Calculated properties

PBEsol ΔSCF on r2SCAN+rVV10 geometries gives a C atom (bonded to 2 H, C and Si) of intact adsorbed (3-aminopropyl)triethoxysilane on clean Ru(0001) (coverage = 0.63/nm2) (remark: its lab check passed, but had no case like this) a binding energy of the C 1s photoemission line (zero at the Fermi level, calibrated using one measured line) of 284.51 eV.
HISS gives a substitutional vanadium impurity at the Al site in rhombohedral LaAlO3 (space group R-3c, #167) (net spin moment: 1 μB for charge +1, 2 μB for charge 0) (remark: such values missed their lab check) a spectral width of the emission at T = 0 K (e⁻ capture, initial q = +1) of 0.59 eV.
r2SCAN+rVV10 gives the ligand transfer F* + Htfac → tfac* + HF (tfac = trifluoroacetylacetonate), which hands tfac to a top Ga atom (originally bonded to 3 F and 2 O) on fluorinated β-Ga2O3(010), with 11.6 F per nm² (1.37 nm² cell) (remark: the surface is metastable, as it has a lower form) a r(O–Ga) for the newly formed bond, product of 1.90 Å.
HSE06 on r2SCAN geometries gives an O atom (bonded to 1 In, 1 Ga and 1 Zn; 2.90 Å from the defect) at an O vacancy holding one H (charge -1; as H on metal; the missing O was bonded to 1 In and 2 Ga; nearest metals Ga at 1.9 Å, In at 2.0 Å, Ga at 2.5 Å, Zn at 2.7 Å and In at 3.1 Å) in amorphous In-Ga-Zn oxide (In:Ga:Zn = 1:2:1) (remark: such values missed their lab check; a learned potential made the glass; metals trap two of the electrons, and in HSE06 such forms are almost never as stable as charge +1; includes a lasting rearrangement of the glass) a ¹⁷O quadrupole coupling constant (C_Q) of 5.12 MHz.
r2SCAN+rVV10 gives the reaction GaCl3(g) → GaCl2* + Cl* (dissociative adsorption) at two atoms of one trimer (bare As and bare As) on InAs (111)B (clean, 2x2 reconstruction) (periodic surface cell, 1.92 nm²) (remark: not checked against measurements) a binding energy before reaction (negative if bound) of -1.03 eV and an E(product) − E(separated reactants) of -0.45 eV.
LC-ωPBE-D3(BJ)/SMD//B3LYP-D4 gives Sn–O scission by 2 HF(aq) in the Sn(OH)3-OSn(OH)3 cluster representing SnO2 (with 3 extra waters treated explicitly, 1 mol L⁻¹ preassembled etchant, metal first coordinates the incoming group) (remark: this method missed its lab check; includes the metal's uptake of water; the metal may hold too few waters; forms with a further bridge, which can be much lower, were left out) a ΔG(separated reactants → product complex) at 25 °C of -129.8 kJ mol⁻¹.
r2SCAN gives an O atom (bonded to 3 Ga; 2.97 Å from the defect) at an O vacancy (charge +2; the missing O was bonded to 3 Ga; nearest metals Ga at 2.3 Å, Ga at 2.3 Å, Ga at 2.9 Å, Ga at 3.0 Å and Zn at 3.3 Å) in a-Ga-Zn-O (cation ratio Ga:Zn = 5:1) (remark: not checked against measurements; a learned potential made the glass; includes a lasting rearrangement of the glass; without the cell's charged background, about 0.2 eV higher per unit of positive charge; with the core hole its sign may differ) an O 1s BE shift (initial state only) vs. mean O BE of the defect-free film of 0.01 eV and an O 1s binding energy shift in the initial-state approximation, relative to the same atom without the defect of 0.36 eV.
HSE06 predicts that Os on Ga's site in zinc-blende GaAs (space group F-43m) (net spin 0 μB at charge +1 and 1 μB at charge 0) has a ΔQ in the one-dimensional configuration coordinate diagram (+1/0) of 2.60 amu^½ Å and a max. atomic displacement, +1/0 of 0.13 Å.
DD-PBE0 on HSE06 geometries gives the S–Sn complex (S_O–Sn_Hf) in baddeleyite-type HfO2 (S = 1/2 center of charge -1 and roughly C1 symmetry, on the O site coordinated by 3 Hf at 2.08 Å on average) (remark: this charge is never the stable one) a total spin population on the Hf atoms of 0.11 electrons, a total spin population on the O atoms of 0.39 electrons, a total spin population on the S atoms of 0.15 electrons and a total spin population on the Sn atoms of 0.35 electrons.
r2SCAN gives an O atom (bonded to 4 Zn; 3.39 Å from the defect) at an O vacancy holding one H (charge -1; as H on metal; the missing O was bonded to 1 In, 1 Ga and 2 Zn; nearest metals Ga at 1.5 Å, Zn at 1.9 Å, In at 2.0 Å, Zn at 2.7 Å and Zn at 2.8 Å) in amorphous In-Ga-Zn oxide (In:Ga:Zn = 5:1:6) (remark: such values missed their lab check; a learned potential made the glass; it may ionize in a larger cell; metals trap two of the electrons, and in HSE06 such forms are almost never as stable as charge +1; the sign means little, as η is near 1) a ¹⁷O quadrupole coupling constant (C_Q) of -2.20 MHz and an asymmetry parameter η of the electric field gradient tensor of 0.97.
r2SCAN+rVV10 predicts that a free-standing (001) film of 6 cation layers cut from tetragonal (P42/nmc) Hf0.5Zr0.5O2 (indexed on a 3.6 × 3.6 × 5.2 Å cell, Hf and Zr in alternate planes, with 1 × (O replaced by 2 Cl) on each face per 26 Å² cell) (remark: not checked against measurements; it may have no barrier to the lower form; only metastable) has a magnitude of the in-plane cation–anion polar displacement at the film center of 0.133 Å and a magnitude of the out-of-plane cation–anion polar displacement at the film center of 0.000 Å.
PBEsol on r2SCAN geometries gives vacancy-mediated migration of Bi in titanium silicide (TiSi2) (space group Fddd, #70) (substituting for Si, as a complex with a vacant Si site, axes ordered a < b < c) (remark: not checked against measurements) a binding energy of the solute–vacancy pair (positive values mean binding) of 0.77 eV.
r2SCAN-D4//ωB97X-D3(BJ) gives the gas-phase protolysis TaH3Cp2 + CH3OH → TaH3(CH3O)Cp + CpH (remark: the same calculation in ωB97M-V missed its lab check on transition metals' reaction enthalpies) an enthalpy change of the reaction at 298 K of 64.9 kJ mol⁻¹.
LAK with a full core hole on r2SCAN geometries gives an O atom (neighbours Ga at 1.92 Å (which has 4 O), Zn at 1.95 Å (4 O), Ga at 2.00 Å (5 O), Ga at 2.01 Å (4 O); 2.87 Å from the defect) at an O vacancy (charge 0; the missing O was bonded to 2 Ga; nearest metals Ga at 1.7 Å, Ga at 1.7 Å, Zn at 2.7 Å, Ga at 2.9 Å and Zn at 3.1 Å) in amorphous InGaZnO_x (In/Ga/Zn molar ratio 1/4/1) (remark: such values missed their lab check; a learned potential made the glass) a defect-induced shift of the same atom's O K-edge onset of -0.16 eV and a centre-of-gravity shift of the O K-edge absorption spectrum with respect to the same atom in the defect-free cell of 0.09 eV.
r2SCAN+rVV10 predicts that the band of the symmetric C-H stretch of CH2 bonded to two C (2 modes per cell) at the reacting site after the step O-H* + SiMe3(NC4H8) → O-SiMe2(NC4H8)* + CH4 on amorphous SiO2 with 4.1 OH/nm² (supercell cross-section 1.5 nm²) (remark: such values missed their lab check in r2SCAN+rVV10; one small patch, and a learned potential made the glass; the product may have lower forms) has an intensity-weighted mean harmonic frequency of 3027 cm⁻¹, a fundamental frequency in the Morse oscillator model of 2899 cm⁻¹ and an ω_harm (D in place of H) of 2208 cm⁻¹.
r2SCAN with half a core hole gives an O atom (neighbours Ga at 1.86 Å (which has 4 O), Zn at 2.02 Å (4 O), In at 2.24 Å (5 O), In at 2.43 Å (6 O); 2.14 Å from the defect) at an O vacancy (charge +2; the missing O was bonded to 2 In and 1 Ga; nearest metals In at 2.0 Å, Ga at 2.1 Å, In at 2.7 Å, Zn at 3.1 Å and Ga at 3.1 Å) in amorphous InGaZnO_x (In/Ga/Zn molar ratio 4/1/1) (smeared by 1 eV, energy axis anchored to the peak position measured for ZnO) (remark: such values missed their lab check; a learned potential made the glass) a rising-edge energy at 0.25 Mb in the O K-edge absorption spectrum of 531.62 eV, a centre of gravity of the oxygen K-edge X-ray absorption spectrum over 528–548 eV of 538.62 eV, a location of the 1st of 4 maxima in the O K-edge absorption cross-section of 534.0 eV, an O K-edge absorption peak energy (2nd of 4 peaks) of 535.6 eV, an energy of the 3rd of 4 absorption maxima at the oxygen K edge of 538.0 eV and an O K-edge XANES peak energy (peak 4 of 4) of 546.4 eV.
rev-vdW-DF2 predicts that an adlayer of IrCp on Ir(100) (1.86 nm² cell) has a Φ at 3.8 adsorbates per nm² of 3.76 eV, a q_Bader per adsorbate (average, 3.8 nm⁻²) of 0.04 e, a Φ at 4.3 adsorbates per nm² of 3.68 eV, a q_Bader per adsorbate (average, 4.3 nm⁻²) of 0.01 e, a Φ at 4.8 adsorbates per nm² of 3.98 eV and a q_Bader per adsorbate (average, 4.8 nm⁻²) of -0.01 e.
HSE06 gives interstitial N (N_i) in bixbyite In2O3 (space group Ia-3, #206) (net spin moment: 0 μB for charge +3, 1 μB for charge +2) (remark: the host also self-traps holes; such barriers missed their lab check, and real ones can be far lower) a height of the crossing point above the initial-state minimum in the configuration coordinate diagram, hole capture at q = +2 of 0.04 eV.
HSE06//r2SCAN+rVV10 gives the reaction O(surface) + F2(g) → 2 F(surface) + 1/2 O2(g) on pre-fluorinated wurtzite ZnO(10-10) (rearranged, F-bearing) that has lost 2.2 O/nm² and gained 2 F in place of each lost atom (1.34 nm^2 surface supercell) (remark: not checked against measurements; a rebuilt layer, which a real surface needn't reach) a mean energy change of the reaction on going from zero to this coverage of -3.73 eV.
G0W0@ωB97X-D3(BJ)//ωB97X-D3(BJ) gives gaseous GaPhCl2 (name: dichloro(phenyl)gallium) (remark: not checked against measurements) a BE of occupied level 8 (levels counted from the highest, degeneracies grouped) of 13.1 eV, a BE of occupied level 9 (levels counted from the highest, degeneracies grouped) of 13.9 eV, a BE of occupied level 10 (levels counted from the highest, degeneracies grouped) of 14.9 eV, a BE of occupied level 11 (levels counted from the highest, degeneracies grouped) of 15.4 eV, a BE of occupied level 12 (levels counted from the highest, degeneracies grouped) of 15.4 eV and a BE of occupied level 13 (levels counted from the highest, degeneracies grouped) of 16.0 eV.
PBEsol gives the band of the bend of NH bonded to C and two Mo (mixed with the bend of CH bonded to two C and Mo; the 3rd highest in wavenumber of 3 such; one mode per cell) at the reacting site after the step aniline → NHPh* + H* (aniline dissociates at a bond to H) on clean Mo(110) (supercell cross-section 1.1 nm²) (remark: not checked against measurements; the product may have lower forms) an out-of-plane IR intensity per cell of 1.0 km/mol.
PBEsol predicts that rock-salt CaO with 1 Be for Ca in 16 formula units (stress-free) (remark: not checked against measurements) has an energy with respect to 0.937 rock-salt CaO + 0.063 wurtzite BeO of 115.9 meV per formula unit.
ωB97M-V/C-PCM//B3LYP-D4 gives the cleavage of the Si–H bond in the silicon cluster model Si(SiH3)3–H by HF in aqueous solution (explicit solvation by 2 further H2O, 1 mol dm⁻³ etchant, by an associative mechanism) (remark: this method missed its lab check; in ωB97M-V/SMD it lies below a neighboring minimum, so is no barrier from that side) a free energy of activation from the separated reactants to the first transition state at 25 °C (Si–F bond formation with 2 hydrogen transfers) of 138.2 kJ mol⁻¹.
harmonic transition-state theory on rev-vdW-DF2 predicts that the reaction SiH2Cl2* → SiH2Cl* + Cl* on Ru/Si-terminated CsCl-type RuSi(110) precovered with 16.5 Ru per nm² (0.97 nm² cell) (remark: this method missed its lab check on clean surfaces' barriers; the surface itself rearranges; the program warned about an electronic state; a lower path, on which other bonds change too, may exist; the path may rise further; only an estimate, as no saddle converged) has a log10 of the reaction probability per incident gas molecule at 300 °C of -1.5.
optB88-vdW//rev-vdW-DF2 gives the dissociation of adsorbed CH3OH to adsorbed CH3O and H on Sc/Si-terminated ScSi(010) (unit cell with c < a < b) (remark: not checked against measurements) a reaction energy for separately adsorbed reactants and products of -1.41 eV.
r2SCAN+rVV10 predicts that the reaction Si-O + H2S → Si-SH + H-O of one molecule with one Si-O bond in amorphous SiO2 (OH/Si = 1/6, modeled as Si36O75H6) (in the product state after cleavage of one typical Si–O bond (length 1.61 Å, Si–O–Si angle 150°, Si center bound to 4 O, departing O to 2 Si)) (remark: the glass is a bond-switching model) has a Si···O separation of the attacked centre and the leaving atom of 2.88 Å, a r(Si_attacked–S_molecule) of 2.13 Å, an interatomic distance between the reacting molecule's S and the migrating H of 2.72 Å and a r(leaving O···transferred H) of 0.97 Å.
r2SCAN+rVV10 predicts that zinc blende AlN with P on 2.08% of the anion sites (stress-free, Al48PN47 cell) (remark: not checked against measurements) has a lattice parameter a of 4.388 Å.
r2SCAN+rVV10//rev-vdW-DF2 predicts that Al(CH3)3 on N(CH3)2-covered, Al-terminated Al3Ti(110) (N(CH3)2 coverage 3.6 nm⁻²) (cell cross-section 1.4 nm^2) (remark: the same calculation in rev-vdW-DF2 missed its lab check on clean surfaces; an adsorbed state may be short-lived; it may split as it lands; it binds differently on the clean surface) has a change in adsorption energy relative to the clean surface (positive = weaker binding) of 0.57 eV.
LAK on r2SCAN geometries predicts that a Zn atom (bonded to 4 O; 3.46 Å from the defect) at an O vacancy (charge +2; the missing O was bonded to 1 Ga and 2 Zn; nearest metals Zn at 1.8 Å, Ga at 1.9 Å, Zn at 2.2 Å, Ga at 3.1 Å and Zn at 3.4 Å) in a-Ga-Zn-O (cation ratio Ga:Zn = 1:2) (remark: such values missed their lab check; a learned potential made the glass; includes a lasting rearrangement of the glass; the sign means little, as η is near 1) has a ⁶⁷Zn quadrupolar coupling constant C_Q of -13.8 MHz.
r2SCAN on HSE06 geometries gives the C–Si complex (C_O–Si_Al) in sapphire (Al2O3) (spin-1/2 center with charge +2 and roughly C1 symmetry) a total spin population on the Al atoms of 0.09 electrons, a total spin population on the C atoms of 0.69 electrons, a total spin population on the O atoms of 0.23 electrons and a total spin population on the Si atoms of 0.00 electrons.
RPBE-D3//r2SCAN+rVV10 gives W(NtBu)2(NMe2)2 adsorbed on 4H-SiC(0001), with one H on each top Si atom (coverage 0.64 per nm², intact) (remark: not checked against measurements) an adsorbate binding energy E_b (more negative = stronger binding) of -0.68 eV.
r2SCAN+rVV10 predicts that a shorted capacitor of wurtzite Al0.67Sc0.33N (0001) on Pt(111) and under Ti(0001) (8 cation planes thick, ordered alloy with zigzag chains of the rarer cation, fcc Pt and hcp Ti strained to fit the film, single domain, polarized away from the top interface) (remark: not checked against measurements; an electrode reconstructed; an interface reacted) has a P_z(film center)/P_z(bulk) of 107 %.